First-principles data

crystal & space group & method & result \\
\hline
C$_5$H$_{10}$N$_2$O & Cc, monoclinic & r2SCAN+rVV10 & nearest-neighbour H–O distance 0.99 angstrom; nearest-neighbour H–N distance 1.03 angstrom; nearest-neighbour C–H distance 1.08 angstrom; nearest-neighbour C–N distance 1.33 angstrom; nearest-neighbour C–C distance 1.37 angstrom \\
α-KHF$_2$ & - & r²SCAN & nearest-neighbour H–F distance 1.14 angstrom; nearest-neighbour K–F distance 2.74 angstrom \\
In$_6$PdLa & P4/mmm, tetragonal & r²SCAN & nearest-neighbour In–In distance 2.69 angstrom; nearest-neighbour Pd–In distance 2.79 angstrom; nearest-neighbour La–In distance 3.59 angstrom \\
NbZrHf$_2$O & P4/mmm, tetragonal & r²SCAN & nearest-neighbour Hf–O distance 2.21 angstrom; nearest-neighbour Zr–O distance 2.26 angstrom; nearest-neighbour Zr–Nb distance 3.13 angstrom \\